diamond cubic Si (space group Fd-3m), Tl on Si's site, charge 0, spin 1/2, about C3v symmetry, nucleus: Tl with 4 Si at 2.52 to 2.64 Å, part of the defect, 2.64 Å from the atom with the most spin / r2SCAN on HSE06 geometries (remark: probably depends on the cell's size; the isotropic part lacks core polarization) / isotropic ²⁰⁵Tl hyperfine coupling a -936 MHz / axial ²⁰⁵Tl hyperfine coupling b (A∥ = a + 2b) 310 MHz